r2SCAN+rVV10 gives antimony(III) telluride [R-3m] (tetradymite structure, tensile loading in the [2-1-10] direction, all other stress components relaxed to zero) (remark: past the first instability in r2SCAN+rVV10) a strain energy (at 27.5% tensile strain) of 232.5 meV/atom.